DFT results

* adlayer of CH<sub>3</sub>O on silicon-terminated RhSi (011) of MnP prototype (lattice constants b < a < c), 1.58 nm² cell: optB88-vdW//rev-vdW-DF2 (remark: not checked against measurements; the surface itself rearranges; may be far too high, as forms that rebuild the surface were set aside) mean formation energy per adsorbate (10.7 per nm², against CH4(g), H2O(g) and H2(g)) 0.40 eV, mean formation energy per adsorbate (11.4 per nm², against CH4(g), H2O(g) and H2(g)) 0.46 eV, mean formation energy per adsorbate (12.0 per nm², against CH4(g), H2O(g) and H2(g)) 0.71 eV
* adlayer of Cp on Ni-terminated δ-Ni2Si(100) (axes b < a < c), 1.57 nm² cell: optB88-vdW//rev-vdW-DF2 (remark: not checked against measurements) mean formation energy per adsorbate (0.6 per nm², against CH4(g) and H2(g)) 4.53 eV, mean formation energy per adsorbate (1.3 per nm², against CH4(g) and H2(g)) 4.57 eV, mean formation energy per adsorbate (1.9 per nm², against CH4(g) and H2(g)) 4.60 eV, mean formation energy per adsorbate (2.5 per nm², against CH4(g) and H2(g)) 4.82 eV, mean formation energy per adsorbate (3.2 per nm², against CH4(g) and H2(g)) 5.02 eV, mean formation energy per adsorbate (3.8 per nm², against CH4(g) and H2(g)) 5.28 eV
* Si adatom overlayer on Ru(10-11), 0.93 nm² cell: r²SCAN+rVV10//rev-vdW-DF2 mean formation energy per adsorbate (1.1 per nm², against SiH4(g) and H2(g)) -2.22 eV, mean formation energy per adsorbate (4.3 per nm², against SiH4(g) and H2(g)) -2.04 eV, mean formation energy per adsorbate (7.6 per nm², against SiH4(g) and H2(g)) -1.73 eV, mean formation energy per adsorbate (9.7 per nm², against SiH4(g) and H2(g)) -1.52 eV, mean formation energy per adsorbate (11.9 per nm², against SiH4(g) and H2(g)) -1.39 eV, mean formation energy per adsorbate (15.1 per nm², against SiH4(g) and H2(g)) -1.27 eV
* NH/PtSi(011), Si-terminated (axes b < a < c), 1.58 nm² cell: optB88-vdW//rev-vdW-DF2 (remark: not checked against measurements; the surface itself rearranges) mean formation energy per adsorbate (0.6 per nm², against NH3(g) and H2(g)) 0.13 eV, mean formation energy per adsorbate (7.6 per nm², against NH3(g) and H2(g)) 0.11 eV
* platinum (111) surface with adsorbed SiH, 1.29 nm² cell: rev-vdW-DF2 (remark: the surface itself rearranges) mean formation energy per adsorbate (7.0 per nm², against SiH4(g) and H2(g)) -2.00 eV
* an adlayer of atomic N on Ir(111), 1.03 nm² cell: r²SCAN+rVV10//rev-vdW-DF2 mean formation energy per adsorbate (1.0 per nm², against N2(g)) -0.47 eV, mean formation energy per adsorbate (3.9 per nm², against N2(g)) -0.34 eV, mean formation energy per adsorbate (5.8 per nm², against N2(g)) -0.15 eV, mean formation energy per adsorbate (7.8 per nm², against N2(g)) 0.07 eV, mean formation energy per adsorbate (9.7 per nm², against N2(g)) 0.29 eV, mean formation energy per adsorbate (11.6 per nm², against N2(g)) 0.48 eV
* an adlayer of atomic C on Al/Rh-terminated RhAl(110), 1.01 nm² cell: rev-vdW-DF2 (remark: not checked against measurements; the surface itself rearranges; at best metastable in rev-vdW-DF2; lies above a mixture of thinner and denser layers in rev-vdW-DF2) mean formation energy per adsorbate (8.9 per nm², against CH4(g) and H2(g)) 3.41 eV
* B adatom overlayer on Ni(111), 0.85 nm² cell: rev-vdW-DF2 (remark: not checked against measurements; the surface itself rearranges; at best metastable in rev-vdW-DF2; may be far too high, as forms that rebuild the surface were set aside; the thin slab's top layer has slid) mean formation energy per adsorbate (11.8 per nm², against BH3(g) and H2(g)) -1.35 eV, mean formation energy per adsorbate (14.2 per nm², against BH3(g) and H2(g)) -1.28 eV
* adlayer of dmap on Al/Ni-terminated NiAl(110), 0.94 nm² cell, dmap: 1-dimethylamino-2-propoxide: r²SCAN+rVV10//rev-vdW-DF2 (remark: not checked against measurements; the surface itself rearranges; a forced packing, past saturation) mean formation energy per adsorbate (5.3 per nm², against CH4(g), H2O(g), NH3(g) and H2(g)) 4.92 eV
* H adatom overlayer on Rh(211), 1.07 nm² cell: RPBE//rev-vdW-DF2 mean formation energy per adsorbate (0.9 per nm², against H2(g)) -0.43 eV, mean formation energy per adsorbate (5.6 per nm², against H2(g)) -0.43 eV, mean formation energy per adsorbate (9.4 per nm², against H2(g)) -0.37 eV, mean formation energy per adsorbate (11.2 per nm², against H2(g)) -0.34 eV, mean formation energy per adsorbate (13.1 per nm², against H2(g)) -0.34 eV, mean formation energy per adsorbate (16.9 per nm², against H2(g)) -0.32 eV
* adlayer of Cp on Si-terminated C54-TiSi2(111), 1.36 nm² cell: optB88-vdW//rev-vdW-DF2 (remark: not checked against measurements; the surface itself rearranges) mean formation energy per adsorbate (0.7 per nm², against CH4(g) and H2(g)) 5.14 eV, mean formation energy per adsorbate (5.1 per nm², against CH4(g) and H2(g)) 5.97 eV
* SiF on CsCl-type RuSi(110) with mixed Ru/Si termination, 0.97 nm² cell: rev-vdW-DF2 (remark: not checked against measurements) mean formation energy per adsorbate (1.0 per nm², against HF(g), SiH4(g) and H2(g)) -1.82 eV, mean formation energy per adsorbate (4.1 per nm², against HF(g), SiH4(g) and H2(g)) -1.80 eV, mean formation energy per adsorbate (8.2 per nm², against HF(g), SiH4(g) and H2(g)) -1.71 eV